Calculations on LaInH6 (R-3m, #166) with vdW-DF3-opt1 yield a min. optical phonon freq. at Γ (imag. as negative) of 103.5 cm-1.
Calculations on LaYP2 (R-3m, #166) with MACE-MPA-0 (machine-learned potential) yield a min. optical phonon freq. at Γ (imag. as negative) of 108.8 cm-1.
Calculations on Cd3Hg2S5 (Imm2, #44) with Stillinger-Weber (force field) yield a min. optical phonon freq. at Γ (imag. as negative) of 59.32 cm-1.
Calculations on Pb2MgSbBi (Cmc21) with MACE-MPA-0 (machine-learned potential) yield a min. optical phonon freq. at Γ (imag. as negative) of 22.37 cm-1.
With HSE06, we obtain for V6WFe (Amm2) a min. optical phonon freq. at Γ (imag. as negative) of 165.3 cm-1.
With SevenNet-0 (machine-learned potential), we obtain for Zr2PdSi2 (P4/mbm, #127) a min. optical phonon freq. at Γ (imag. as negative) of 47.58 cm-1.
Calculations on Ag4S3 (I41/amd, #141) with PET-OMat-S (machine-learned potential) yield a min. optical phonon freq. at Γ (imag. as negative) of -25.59 cm-1.
Calculations on RaSnH6 (R-3, #148) with PBEsol yield a min. optical phonon freq. at Γ (imag. as negative) of 86.62 cm-1.
Calculations on VFe2Al (P4/mmm) with PBEsol yield a min. optical phonon freq. at Γ (imag. as negative) of 185.3 cm-1.
Calculations on MnFeHfSi2 (I-4m2, #119) with PET-OMat-S (machine-learned potential) yield a min. optical phonon freq. at Γ (imag. as negative) of 133.6 cm-1.
Calculations on C7H8N4Se (P21, #4) with MACE-MPA-0+D3(BJ) (machine-learned potential) yield a min. optical phonon freq. at Γ (imag. as negative) of 33.02 cm-1.
With GFN1-xTB (tight binding), we obtain for SnGeSi4N8 (Pm, #6) a min. optical phonon freq. at Γ (imag. as negative) of 82.21 cm-1.